Computed values

cubic Cd3GeN in Pm-3m by r²SCAN+SOC => volume per atom 18.9 Å³/atom
cubic MnSn in P213 by PBEsol (remark: without LO-TO splitting) => top zone-centre optical mode 247 cm^-1